r2SCAN on r2SCAN+rVV10 geometries gives a surface O atom (bonded to H, and to Sn of the adsorbate; 3.2 Å above the adsorbate-free surface's top heavy atom) beside reacted SnF4 (split into F3HOSn (with OH from the slab, on O) and F (on Al)) on hydroxylated α-Al2O3(0001), with 15.3 bridging OH per nm² (coverage 0.73 per nm²) (remark: other products may be lower) a Bader atomic charge q(O) in the electronic ground state of -1.19 e.
r2SCAN meta-GGA predicts that a vacancy on the Zr sublattice neighboring a H interstitial defect in monoclinic ordered Hf$_{0.5}$Zr$_{0.5}$O$_2$ (Pc, no. 7) (polar orthorhombic phase, Hf and Zr in alternate (001) planes, charge -1) has an average Bader charge of 2 O atoms 3.0 Å from the defect center of -1.27 e, a Bader charge of one Hf atom 3.0 Å from the defect center of 2.65 e, a Bader charge of one Hf atom 3.1 Å from the defect center of 2.65 e, a Bader charge of one Hf atom 3.2 Å from the defect center of 2.66 e, a Bader charge of one Hf atom 3.5 Å from the defect center of 2.65 e and an average Bader charge of 2 Zr atoms 3.7 Å from the defect center of 2.65 e.
r2SCAN meta-GGA predicts that a Cu-for-Zn substitution neighboring a Sn-for-Zn substitution in wurtzite ZnO (P6$_3$mc, no. 186) (charge +1, atom: O with 1 Sn at 1.98 Å and 3 Zn at 2.05 to 2.10 Å, 2.0 Å from the defect) has a ground-state q$_{Bader}$(O) of -1.26 e and a Bader charge difference Δq of O (defective minus pristine crystal) of 0.01 e.
r2SCAN on r2SCAN+rVV10 geometries gives an O atom (bonded to C; one of 3 alike) of intact adsorbed W(CO)6 on bare Mo(110) (coverage 0.89 per nm²) (remark: partly dissociated, with a bond stretched by over 18%; a charge-transfer final state, so the main line may lie higher) a q$_{Bader}$(O) with the core hole (hole charge included) of -0.72 e and an adsorbate's uptake of Bader electrons in response to core ionisation (overstates the charge transfer) of 0.86.
r2SCAN meta-GGA gives a Pb-for-In substitution in cubic In$_2$O$_3$ (charge +1, on the In site with 6 O at 2.13 to 2.23 Å) an average Bader charge of 2 O atoms 2.1 Å from the defect center of -1.22 e, an average Bader charge of 4 O atoms 2.2 Å from the defect center of -1.23 e, an average Bader charge of 6 In atoms 3.4 Å from the defect center of 1.93 e, an average Bader charge of 2 O atoms 3.8 Å from the defect center of -1.28 e and a Bader charge of one In atom 3.9 Å from the defect center of 1.94 e.
r2SCAN meta-GGA predicts that a native O interstitial neighboring a native O interstitial in monoclinic ZrO$_2$ (P2$_1$/c, no. 14) (charge +2) has a q$_{Bader}$(O) for one atom 2.9 Å from the defect center (lower of 2 distinct values at this distance) of -1.34 e, an O QTAIM charge (single atom, 2.9 Å from the defect centre, higher-valued of 2 site types there) of -0.71 e, a q$_{Bader}$(O) for one atom 3.0 Å from the defect center (lower of 2 distinct values at this distance) of -1.35 e, an O QTAIM charge (single atom, 3.0 Å from the defect centre, higher-valued of 2 site types there) of -1.28 e, a Bader charge of one Zr atom 3.6 Å from the defect center of 2.68 e and a Bader charge of one O atom 3.9 Å from the defect center of -1.35 e.
r2SCAN meta-GGA gives a vacancy on the Si sublattice in tetragonal ZrSiO$_4$ (I4$_1$/amd, no. 141) (charge -4) an average Bader charge of 4 O atoms 1.8 Å from the defect center of -1.16 e, an average Bader charge of 2 Zr atoms 2.7 Å from the defect center of 2.71 e, an average Bader charge of 4 O atoms 3.4 Å from the defect center of -1.49 e, an average Bader charge of 4 Zr atoms 3.5 Å from the defect center of 2.66 e, an average Bader charge of 2 O atoms 3.6 Å from the defect center of -1.49 e and a Bader charge of one Si atom 3.6 Å from the defect center of 3.19 e.
r2SCAN on r2SCAN+rVV10 geometries gives a surface O atom (bonded to Si, and to Hf of the adsorbate; accepting an H bond from O; 0.4 Å above the adsorbate-free surface's top heavy atom) beside reacted HfCp(NMe2)3 (turned into C11H25HfN3 (with H2 from the slab, on O)) on hydroxylated α-quartz SiO$_2$(0001) (9.7 geminal OH/nm²) (coverage 0.70 per nm²) (remark: other products may be lower) a Bader atomic charge q(O) in the electronic ground state of -1.47 e and a q$_{Bader}$(O) with the core hole (hole charge included) of -0.85 e.